Computed values

Formula	Space group	Case	Functional	Remark	Result
amorphous In-Ga oxide (In:Ga = 1:5)	-	O atom (bonded to 1 In and 2 Ga; 2.81 Å from the defect) at an O vacancy holding one H (charge -1; as H on metal; the missing O was bonded to 1 In and 2 Ga; nearest metals In at 1.8 Å, Ga at 2.0 Å, Ga at 2.2 Å, Ga at 3.3 Å and Ga at 3.5 Å)	r2SCAN	such values missed their lab check; a learned potential made the glass; metals trap two of the electrons, and in HSE06 such forms are almost never as stable as charge +1	quadrupole coupling C_Q of ¹⁷O 4.54 MHz; field-gradient asymmetry η 0.21
a-InZnO (In:Zn = 5:1)	-	In atom (bonded to 5 O; 3.84 Å from the defect) at interstitial H (charge -1; as a hydroxyl; nearest metals Zn at 2.5 Å, Zn at 2.7 Å, In at 2.8 Å, In at 2.8 Å and In at 2.9 Å)	r2SCAN	such values missed their lab check, which had only other elements; a learned potential made the glass; it may ionize in a larger cell; metals trap two of the electrons, and in HSE06 such forms are almost never as stable as charge +1; the sign means little, as η is near 1	quadrupole coupling C_Q of ¹¹⁵In 146 MHz; field-gradient asymmetry η 0.95
4H-SiC	P63mc	Cl on C's site next to P on Si's site, in its lowest form at each charge	DD-r²SCAN	not checked against measurements	relaxation volume (charge +2, Fermi level at the valence band top) 10.4 Å³; relaxation volume (charge +2, Fermi level at the conduction band bottom) 11.4 Å³; slope of the formation energy with tensile biaxial strain in the (001) plane (charge +2, Fermi level at the valence band top) -366 meV/%; slope of the formation energy with tensile strain under uniaxial stress along [100] (charge +2, Fermi level at the valence band top, minimum over orientations) -168 meV/%; slope of the formation energy with tensile strain under uniaxial stress along [100] (charge +2, Fermi level at the valence band top, maximum over orientations) -103 meV/%
β-Ga2O3	-	lithium incorporated on the gallium sublattice next to sulfur incorporated on the oxygen sublattice, charge 0, Ga position with CN 4 and d(Ga–O) = 1.84–1.87 Å, plus O position with CN 3 and d(O–Ga) = 1.84–1.94 Å	r2SCAN	such values missed their lab check, which had only other elements	initial-state Ga 2p binding-energy shift from the perfect crystal (one atom 3.8 Å from the defect's centre) 0.20 eV
interstitial O near the interface of monoclinic HfO2(001) on amorphous SiO2	-	5.1 Å into the monoclinic HfO2 from interface 2, bonded to 3 Hf + 1 O at charge +2, bonded to 3 Hf at charge -2, Fermi level at the VBM of monoclinic HfO2, against O2 molecules	r2SCAN	one site in one model; not checked against measurements	formation energy (charge +1) 1.13 eV
aqueous-phase [Sc(NH2O)(H2O)5]2+	-	distorted pentagonal bipyramidal, singlet, ligand bound by 1 O on N and 1 amine N; ligand, in any protonation state: hydroxylamine	ωB97M-V/SMD//B3LYP-D4 with no outer waters	-	Wiberg bond order from Sc to the ligand's O on N 0.66; Wiberg bond order from Sc to the ligand's amine N 0.39; lowest Wiberg bond order from Sc to water 0.28; highest Wiberg bond order from Sc to water 0.35
amorphous mixed oxide of indium, gallium and zinc in the atomic proportions 2:1:1	-	metal atom (of those within 4 Å) whose 1s level changes most at an O vacancy (charge +2)	LAK on r²SCAN geometries	such values missed their lab check, which had only other elements; a learned potential made the glass; some sites include a lasting rearrangement of the glass	size of the quadrupole coupling C_Q of ¹¹⁵In (mean over 17 sites where that is In) 280 MHz; size of the quadrupole coupling C_Q of ¹¹⁵In (lowest of 17 sites where that is In) 162 MHz; size of the quadrupole coupling C_Q of ¹¹⁵In (highest of 17 sites where that is In) 460 MHz; scatter (1σ) of the size of the quadrupole coupling C_Q of ¹¹⁵In (over 17 sites where that is In) 97 MHz; size of the quadrupole coupling C_Q of ¹¹⁵In (mean over the 9 sites where it's bonded to 5 O) 262 MHz
AlAs	-	oxygen incorporated on the arsenic sublattice, charge -1, Cs symmetry, local vibrational mode: the 8th highest of 8, mostly of atoms other than the defect's O, in a phonon gap	r2SCAN	its lab check passed, but had no case like this	isotope shift of the harmonic wavenumber (¹⁸O in place of ¹⁶O at the defect's O) -1.3 cm-1
reaction Ru(EtCp)2* → Ru(EtCp)* + (EtCp)* on Ru(0001) precovered with 7.5 CO per nm²	-	A = 1.59 nm²	harmonic transition-state theory on rev-vdW-DF2	this method missed its lab check on clean surfaces' barriers; DFT didn't follow the whole path; may be too fast, as any rise to the separated fragments isn't counted	log10 of the forward rate constant in s⁻¹ (200 °C) -0.1; log10 of the forward rate constant in s⁻¹ (300 °C) 2.1; log10 of the forward rate constant in s⁻¹ (400 °C) 3.7
amorphous In2O3	-	O atom (neighbours In at 2.14 Å (which has 5 O), In at 2.21 Å (6 O), In at 2.37 Å (6 O), In at 2.46 Å (5 O), In at 2.65 Å (4 O); 2.51 Å from the defect) at an O vacancy holding one H (charge 0; as H on metal; the missing O was bonded to 4 In; nearest metals In at 2.4 Å, In at 2.5 Å, In at 2.5 Å, In at 2.5 Å and In at 2.6 Å)	HSE06 on r²SCAN geometries	a learned potential made the glass; it may ionize in a larger cell; this form is never the stable one in HSE06	net s spin on the atom (in its PAW sphere) 0.007 electrons; net p spin on the atom (in its PAW sphere) 0.088 electrons
the transition state of the gas-phase protolysis Ga(CH3)2(NH2) + NH3 → Ga(CH3)(NH2)2 + CH4	-	singlet path	ωB97X-D3(BJ)	-	Ga-C distance (breaking bond) 2.27 Å; Ga-C Mayer bond order (breaking bond) 0.52; H-N distance (breaking bond) 1.32 Å; H-N Mayer bond order (breaking bond) 0.40; Ga-N distance (forming bond) 1.99 Å; Ga-N Mayer bond order (forming bond) 0.65
near-interface N_Ge in the GeO2/Ge(001) system	-	4.0 Å on the germanium side of interface no. 1	r2SCAN	one site in one model; shallow levels aren't counted	stable charge across the gap of Ge -1 e
HfZrO4	Pc	Mg on Hf's site next to Y on Hf's site, polar orthorhombic phase, Hf and Zr in alternate (001) planes, charge 0, spin 1/2, about C1 symmetry, nucleus: Hf with 8 O at 2.04 to 2.63 Å, 2.63 Å from the atom with the most spin	r²SCAN on HSE06 geometries	a lower, rearranged state exists; the isotropic part lacks core polarization	isotropic ¹⁷⁷Hf hyperfine coupling a -9.31 MHz; axial ¹⁷⁷Hf hyperfine coupling b (A∥ = a + 2b) -0.40 MHz
amorphous AlF3	-	reaction Al(py)2* + 3 F* → Al vacancy + AlF3(py)2(g) (py = pyridine) at a top Al atom (originally bonded to 5 F), cell area 1.39 nm²	rev-vdW-DF2//r²SCAN+rVV10	not checked against measurements; a state may be metastable; one site of one small amorphous model	desorption energy of the etch product 3.81 eV
gaseous V(SMe)4⁻	-	triplet, anion of: tetrakis(methanethiolato)vanadium	PBE0-D3(BJ)//ωB97X-D3(BJ)	the singlet is spin-contaminated, so the true gap is probably about twice this	electronic energy of the singlet relative to the triplet 0.43 eV
HfC	Fm-3m	F trapped at a vacancy of Hf	r2SCAN	not checked against measurements; the lone vacancy reconstructs, with host C displaced off the lattice sites	log10 of the vacancies per host atom needed to trap half of the F (100 °C) -75.4; log10 of the vacancies per host atom needed to trap half of the F (400 °C) -41.4; log10 of the vacancies per host atom needed to trap half of the F (800 °C) -25.6
amorphous HfO2 with 6.7 OH per nm², then modified (added HCl: 5.0 per nm²)	-	recoil ejection of HfCl2 from the surface, kick along the outward surface normal applied to HfCl2 as a unit, 4 Hf-O and 1 Hf-Cl surface bonds, Hf 1.85 Å beneath the topmost atom, 1.19 nm² supercell, T = 0 K	HSE06 on r²SCAN geometries	not checked against measurements; a learned potential made the glass	frozen-atom removal energy (to take neutral HfCl2 far away with every atom frozen) 15.96 eV
bare Cu(111)	-	C atom (in C2H4; bonded to 2 H and C, and to Cu of the surface; one of 2 alike) of the adsorbed product of the step Et* → CH2=CH2* + H* (earlier: Et is adsorbed alone), coverage 1.14 per nm²	RPBE ΔSCF on r²SCAN+rVV10 geometries	the product may have lower forms	core-level C 1s binding energy (from the Fermi level, calibrated to one measured line) 284.00 eV
bare, unpassivated NiSi(010) (space group No. 62, Pnma setting, b shortest)	-	C atom (bonded to 3 H and N; one of 4 alike) of intact adsorbed Hf(NEtMe)4, at a coverage of 0.44/nm²	PBEsol ΔSCF on r²SCAN+rVV10 geometries	not checked against measurements; the thin slab distorts; the surface is metastable, as it has a lower form; a charge-transfer final state, so the main line may lie higher	core-level C 1s binding-energy shift (relative to C bonded to 3 H and N in gaseous Hf(NEtMe)4, a mean over 4 such atoms, after adding the adsorbate-free surface's work function) 0.25 eV
cubic Sc2O3	-	nitrogen incorporated on the oxygen sublattice next to a hydrogen interstitial, charge 0, atom: O with 4 Sc at 2.06 to 2.19 Å, 2.7 Å from the defect	r²SCAN ΔSCF	such values missed their lab check	core-level O 1s binding-energy shift (relative to the perfect crystal) -0.09 eV; initial-state part of the O 1s shift (relative to the perfect crystal) -0.06 eV; final-state (screening) part of the O 1s shift (relative to the perfect crystal) -0.03 eV
bare RuAl(110)	-	C atom (in C14H17Ru; bonded to 2 C and Ru, and to Ru of the surface) of reacted Ru(EtCp)2 (split into C14H17Ru (on Al and Ru) and H (on Ru)), coverage 1.00 per nm²	r²SCAN ΔSCF on r²SCAN+rVV10 geometries	not checked against measurements; other products may be lower	core-level C 1s binding-energy shift (relative to C bonded to H, 2 C and Ru in gaseous Ru(EtCp)2, the higher in binding energy of 2 such, after adding the adsorbate-free surface's work function) -0.77 eV; initial-state part of the C 1s shift (relative to C bonded to H, 2 C and Ru in gaseous Ru(EtCp)2, the higher in binding energy of 2 such, after adding the adsorbate-free surface's work function) 1.85 eV; final-state (screening) part of the C 1s shift (relative to C bonded to H, 2 C and Ru in gaseous Ru(EtCp)2, the higher in binding energy of 2 such, after adding the adsorbate-free surface's work function) -2.62 eV
La-substituted tetragonal HfO2 (P42/nmc) at 12.5% of cation sites with compensating vacancies at 3.12% of O sites, in a clustered configuration with the dopants on neighbouring sites	-	Hf28La4O62 cell at its equilibrium lattice parameters	r²SCAN+rVV10	this method missed its lab check; the polar phase is strongly distorted; the tetragonal cell is distorted, and is tetragonal only on average	energy relative to the polar Pca21 phase -16.1 meV per formula unit
Si(100) 2×1 with both atoms of every dimer bearing one Br	-	etch step (*Si)2SiBr2 + HBr(g) → (*Si)SiBr3 + *SiH (HBr breaking the Si-Si back bond; once the site has reacted with 1 Br2), cell area 1.18 nm²	ωB97M-V//r²SCAN+rVV10	not checked against measurements; includes the strain of a crowded layer; one ligand starts as a bridge to another atom	adsorption energy before reaction (negative if bound) -0.21 eV
Ni2Al3	P-3m1	ruthenium diffusing by the vacancy mechanism, on the Al sublattice, in a pair with one Al vacancy	r2SCAN	not checked against measurements; activation energies built on it missed their lab check	migration barrier (within the (001) plane) 1.44 eV; upper bound on the migration barrier (in all three dimensions) 1.65 eV; top of the highest hop in which the guest moves (above the lowest guest-vacancy pair) 1.44 eV
C diffusion into the Si/Ti-terminated Ti5Si3(0001) surface	-	2.1 C nm⁻², initial state: lowest-energy site ≤ 2.15 Å deep, final state: lowest-energy site 2.15–4.3 Å deep	RPBE on rescaled rev-vdW-DF2 geometries	not checked against measurements	overall barrier (without zero-point energy) 3.46 eV
zinc-blende GeSi	F-43m	erbium incorporated on the germanium sublattice, off-center erbium in the +1 charge state, ordered host model, no scattering by free electrons or holes	r²SCAN + T-matrix and Boltzmann transport	this method missed its lab check on dopants that give free carriers; rough, as it's largely extrapolated to long waves; the real, disordered material conducts heat much less well; sensitive to a small gap between the defect's levels	lattice thermal conductivity at 300 K (1e21 defects/cm³) 9.24 W/(m K)
pristine (110) facet of Ta	-	ordered monolayer of the carboxylic acid C5H10O2 (R-COOH → RCOO* + ½ H2, R = butyl), molecular coverage 5.21 nm⁻², 2 per periodic cell	rev-vdW-DF2	not checked against measurements; a carboxylate has bent over, and binds through its carbon too	reaction energy per molecule (from the uncoated surface and the gas, negative if favourable) -3.44 eV; reaction energy per area (from the uncoated surface and the gas, negative if favourable) -18.0 eV/nm²
Si-N cleavage reaction in the SiN_x wet etch by aqueous H3PO4 (model cluster Si(NH2)3-NH2)	-	explicit solvation by 6 further H2O, 1 mol dm⁻³ etchant, by an associative mechanism	LC-ωPBE-D3(BJ)/SMD//B3LYP-D4	this method missed its lab check; ωB97M-V's Si-N barriers are far below those from measured etch rates	Gibbs energy barrier at 25 °C (largest rise from the reactants or any minimum reached first) 48.0 kJ/mol; log10 of the Eyring rate per bond in s⁻¹ (25 °C, 1 mol/L of etchant) 4.4
Si vacancy with added H near the interface of pseudomorphic Si0.5Ge0.5 on Si(001)	-	3.4 Å on the silicon side of interface no. 1	HSE06	one site in one model	net spin moment (charge state -2) 1 μB; length of the H atom's shortest bond, to Si (charge state -2) 1.491 Å; intrinsic atomic orbital (IAO) charge of the H atom (charge state -2) -0.06 e; largest Hirshfeld spin of one atom, on Si (charge state -2) 0.21 μB
polar Pca2₁ HfO2 containing Er on 6.25% of cation sites together with compensating O-site vacancies on 1.56% of O sites	-	(111) film with ε_xx = ε_yy = -2% in the film plane, one Hf30Er2O63 SQS supercell, homogeneous reversal via space group Pbcm, O atoms traversing the cation planes	PBEsol	not checked against measurements	switching barrier 153.0 meV per formula unit; energy of the reversed state relative to the start, with the dopants left in place 8.5 meV per formula unit; spontaneous polarization (half the charge switched along c) 66.1 μC/cm²
Sn	I41/amd	β-tin-type (A5) structure, tensile loading along [110] with all remaining stresses relaxed to zero	r2SCAN	this method missed its lab check	ideal tensile strength (first peak of the true stress) 5.35 GPa; ratio of the ideal strength to the Young's modulus 0.069
gaseous HfCl3(OSiH3)	-	name: trichloro(siloxo)hafnium	binary-encounter-Bethe (BEB) theory on G0W0 levels//ωB97X-D3(BJ)	not checked against measurements	electron-impact ionization rate coefficient (Maxwellian electrons, kT = 2 eV) 2.9e-16 m³/s; electron-impact ionization rate coefficient (Maxwellian electrons, kT = 3 eV) 3.1e-15 m³/s; electron-impact ionization rate coefficient (Maxwellian electrons, kT = 5 eV) 2.4e-14 m³/s; electron-impact ionization rate coefficient (Maxwellian electrons, kT = 10 eV) 1.3e-13 m³/s